DFT results

Crystal, Case, Theory, Remark, Core-level C 1s binding-energy shift (relative to C bonded to 3 H and C in gaseous BuOH) [eV]
α-cristobalite SiO2(101) with 2.4 OSiMe3 and 2.4 OH per nm², "C atom (in a molecule with no bond to the surface; bonded to 3 H and C) of intact adsorbed BuOH, coverage 0.61 per nm²", PBEsol ΔSCF on r2SCAN+rVV10 geometries, not checked against measurements; one of several forms of this termination, -0.81